Within DFT-LDA, rhombohedral Zr2SiN [R-3m] is found to have a formation enthalpy of -1.3 eV/atom.